DFT results

Compound, Symmetry, Functional, Remark, Result
Mn2GeB, "Pmn2_1, no. 31", MACE-MPA-0 (machine-learned potential), -, lowest optical phonon at the zone centre (negative if imaginary) 85.96 cm⁻¹
TiSiC2, "P6_3mc, no. 186", PET-MAD-S 1.6 (machine-learned potential), without LO-TO splitting, top optical phonon 841 cm⁻¹